Within ωB97M-V//ωB97X-D3(BJ), the gas-phase dissociation Nb(iPr)F4⁺ → Nb(iPr)F3⁺ + F (remark: not checked against measurements) is found to have a dissociation energy at 0 K of 3.50 eV.
Within r2SCAN on HSE06 geometries, an Au_{Si}-S_{Si} pair in Si (elemental silicon) (charge +1, spin 1, about C3v symmetry, nucleus: Si with 3 Si at 2.33 to 2.34 Å and 1 Au at 2.40 Å, 2.4 Å from the atom with the most spin, mean of 3 alike) (remark: the ground state is unsure) is found to have a Voronoi atomic spin population ρ of 0.247 electrons.
An In atom (with a share of the trapped electrons; neighbours O at 2.12, 2.23, 2.26, 2.26 and 2.45 Å; nearest metal In at 3.04 Å; 2.0 Å from the defect) at an O vacancy (charge 0; the missing O was bonded to 2 In and 2 Zn; nearest metals In at 1.5 Å, In at 2.0 Å, Zn at 2.5 Å, Zn at 2.9 Å and Zn at 3.0 Å) in a-InZnO (In:Zn = 1:3) was studied in HSE06 on r2SCAN geometries (remark: such values missed their lab check, which had only other elements; a learned potential made the glass; includes a lasting rearrangement of the glass), where its ¹¹⁵In NQCC (C_Q) equals -215 MHz and its electric-field-gradient (EFG) asymmetry η equals 0.70.
A Zn atom (bonded to 4 O; 3.12 Å from the defect) at interstitial H (charge -1; as H on metal; nearest metals Zn at 1.7 Å, Zn at 1.9 Å, In at 2.3 Å, Zn at 2.5 Å and Zn at 3.1 Å) in amorphous In-Ga-Zn oxide (In:Ga:Zn = 5:1:6) was studied in HSE06 on r2SCAN geometries (remark: such values missed their lab check; a learned potential made the glass; usually not the lowest form at this charge; includes a lasting rearrangement of the glass), where its ⁶⁷Zn quadrupole coupling constant (C_Q) equals -14.6 MHz.
Within a mean-field microkinetic model on RPBE//rev-vdW-DF2 (worse than guessing on published processes), thermal ALD of iridium on the Ir(100) surface from sequential doses of (methylcyclopentadienyl)(1,3-cyclohexadiene)iridium(I) and H₂ (doses: 10 Pa for 2 s then 100 Pa for 10 s, with 5 s purges, chd: 1,3-cyclohexadiene) (remark: this model missed its lab check; the precursor already loosens a ligand as it lands; the model has no sink for the precursor's carbon, so any that stays limits growth; no growth of Ir; that may be false, as this functional puts deposition too far uphill) is found to have a net Ir GPC at 100 °C of 0.00 atoms/nm² and a net Ir GPC at 200 °C of 0.00 atoms/nm².
Within PBEsol ΔSCF on r2SCAN+rVV10 geometries, an O atom (bonded to O and 2 Hf of the surface) of adsorbed atomic O on fluorinated monoclinic HfO₂(001) surface with 7.6 bridging F atoms per nm² (adsorption density 0.95 nm⁻²) (remark: not checked against measurements; one of several forms of this termination; the surface is metastable, as it has a lower form; less sure, as electrons probably drifted into a level that the hole pulls down) is found to have an O 1s binding energy shift relative to O bonded to 2 H in gas-phase H₂O of -1.58 eV.
Within r2SCAN+rVV10, an I atom (bonded to Hf, and to Co and Si of the surface; one of 2 alike) of intact adsorbed HfI4 on adsorbate-free (111) surface of CoSi₂ with Si/Co/Si as its top three atomic layers (adsorption density 0.91 nm⁻²) (remark: at best metastable, as a reacted form is lower) is found to have a bond distance R(I–Hf) of 3.11 angstrom, an iodine–cobalt bond distance to the surface of 2.69 angstrom, an iodine–silicon bond distance to the surface of 2.78 angstrom and a z coordinate relative to the highest non-hydrogen atom of the slab without adsorbate of 2.1 angstrom.
An O atom (neighbours Ga at 1.91 Å (which has 4 O), In at 2.21 Å (6 O), In at 2.21 Å (5 O), In at 2.25 Å (5 O)) in amorphous In-Ga oxide (In:Ga = 3:1) (defect-free, quenched sample 8, 1 eV broadening, energy scale calibrated to ZnO's measured peak) was studied in LAK with a full core hole on r2SCAN geometries (remark: such values missed their lab check; a learned potential made the glass), where its photon energy at which the O K-edge absorption cross section first reaches 0.25 Mb equals 531.86 eV, its center of mass of the O K-edge XAS spectrum between 528 and 548 eV equals 538.49 eV, its X-ray absorption peak energy Ep (O K edge, 1st of 2 peaks) equals 534.6 eV and its photon energy of O K-edge absorption peak 2 of 2 equals 538.7 eV.